Simulation summary

| Crystal | System | Theory | Remark | Arrhenius activation energy Ea with the adsorbed state as initial state, T = 250 °C [eV] | log10 of the prefactor of the reaction from the adsorbed state in s⁻¹ at 250 °C | log10 of the first-order rate constant for reaction of the adsorbed species, in s⁻¹, at 250 °C | log10 of the one-way (forward) rate per site in s⁻¹ at 250 °C, with no reverse reaction |
|---|---|---|---|---|---|---|---|
| amorphous SiO2 with 4.1 OH/nm² | reaction O-H* + Mo(PhEt)2 → O-Mo(PhEt)(PhEt·H)* (Mo(PhEt)2 = bis(ethylbenzene)molybdenum) at a full inhibitor layer of trimethoxy(propyl)silane (bound by Si(nPr)(OMe)3 + H* → SiC5H13O2* + CH4O; 2.8 per nm²), less one molecule per cell,, A = 1.45 nm², P = 10 Pa | transition-state theory on r2SCAN+rVV10 | not checked against measurements; an unconfirmed saddle; one patch of a glass that a learned potential made; the slab has a lower form; with estimated vibrations | 1.61 | 12.7 | -2.8 | -9.4 |